| Formula | Symmetry | System | Functional | Calculated band gap [eV] |
|---|---|---|---|---|
| Li2MgZrSe2S2 | P2/m, #10 | - | DD-r²SCANH | 1.51 |
| Au3Cu2 | - | film, in (001) orientation,, about 13 Å thick ({111} on the underlying tetragonal axes), with Ag for the outermost Au | HISS+SOC | 0.00 |